Computed values

compound; case; theory; remark; bond dissociation energy at 0 K [eV]
the gas-phase dissociation Si(SiH3)Cl3 → Si(SiH3)Cl2 + Cl; -; PBE0-D3(BJ)//ωB97X-D3(BJ); not checked against measurements; 4.49
the gas-phase dissociation RhCp(thf) → Rh(thf) + Cp; thf: tetrahydrofuran; B2GP-PLYP-D3(BJ)//ωB97X-D3(BJ); "not checked against measurements; a ground state's spin is unsure"; 3.55